1. Rb2Mg2Te3 (Pnma): r²SCAN+rVV10 volumetric mass density 3.92 g cm⁻³, decomposition energy (negative if stable) 124 meV atom⁻¹, cohesive energy 2.91 eV per atom
2. Sr2GaSbO6 (I4/m): r²SCAN+rVV10 volumetric mass density 6.36 g cm⁻³, decomposition energy (negative if stable) -37 meV atom⁻¹, cohesive energy 5.23 eV per atom; vs observed: density 6.22 g/cm³ (tetragonal)
3. tetragonal Na₅Ca₂ (I4/mmm, no. 139): r2SCAN meta-GGA volumetric mass density 1.18 g cm⁻³, decomposition energy (negative if stable) 19 meV atom⁻¹, cohesive energy 1.35 eV per atom, electronic density of states at the Fermi level N(E_F) 0.72 per eV per atom
4. trigonal BaSi₂ (P3̄m1, no. 164): r2SCAN meta-GGA volumetric mass density 4.20 g cm⁻³, decomposition energy (negative if stable) 31 meV atom⁻¹, cohesive energy 4.22 eV per atom, electronic density of states at the Fermi level N(E_F) 0.28 per eV per atom; vs observed: density 4.26 g/cm³ (high-pressure form, EuGe2 type)
5. orthorhombic Cu₂MgIn₂S₅ (C222₁, no. 20): r²SCAN+rVV10 volumetric mass density 4.23 g cm⁻³, decomposition energy (negative if stable) 18 meV atom⁻¹, cohesive energy 3.89 eV per atom
6. trigonal LuAgTe₂ (P3m1, no. 156): r2SCAN meta-GGA volumetric mass density 7.22 g cm⁻³, decomposition energy (negative if stable) 28 meV atom⁻¹, cohesive energy 3.92 eV per atom; vs observed: density 8.06 g/cm³ (trigonal, CuScS2 type, X-ray)
7. trigonal Li₇Mg₂ (P3̄m1, no. 164): r2SCAN meta-GGA volumetric mass density 0.87 g cm⁻³, decomposition energy (negative if stable) 4 meV atom⁻¹, cohesive energy 1.63 eV per atom, electronic density of states at the Fermi level N(E_F) 0.49 per eV per atom
8. cubic PbSi₃Te₄ (Pm3̄m, no. 221): r²SCAN+rVV10 volumetric mass density 6.14 g cm⁻³, decomposition energy (negative if stable) 368 meV atom⁻¹, cohesive energy 3.26 eV per atom, electronic density of states at the Fermi level N(E_F) 0.05 per eV per atom
9. cubic La₃TiO (Pm3̄m, no. 221): DFT (PBEsol) volumetric mass density 6.51 g cm⁻³, decomposition energy (negative if stable) 180 meV atom⁻¹, electronic density of states at the Fermi level N(E_F) 0.98 per eV per atom
10. cubic La₃HgO (Pm3̄m, no. 221): r2SCAN meta-GGA volumetric mass density 8.15 g cm⁻³, decomposition energy (negative if stable) 3 meV atom⁻¹, cohesive energy 4.50 eV per atom, electronic density of states at the Fermi level N(E_F) 0.64 per eV per atom
11. monoclinic Ni₅O₆ (C2/m, no. 12): r²SCAN+U volumetric mass density 6.12 g cm⁻³, decomposition energy (negative if stable) 55 meV atom⁻¹
12. orthorhombic CsLaZnTe₃ (Cmcm, no. 63): r2SCAN meta-GGA volumetric mass density 5.02 g cm⁻³, decomposition energy (negative if stable) -4 meV atom⁻¹, cohesive energy 3.52 eV per atom; vs observed: density 5.248 g/cm³ (orthorhombic, 153 K, calculated from X-ray cell)